DFT results

Compound	Case	Method	Shortest distance from the molecule's N to an inhibitor's H [angstrom]	z-position of the precursor Hf relative to the top heavy atom of the undisturbed layer [angstrom]	net Bader charge of the adsorbed molecule [e]
clean W(110) surface	tetrakis(dimethylamido)hafnium adsorbed on a full inhibitor layer of butyl(dimethylamino)dimethylsilane (bound by SiMe2(nBu)(NMe2) → SiC8H20N* + ½ H2; 2.0 per nm²), less one molecule per cell,, 1.48 nm² cell	r2SCAN+rVV10	2.44	1.6	-0.02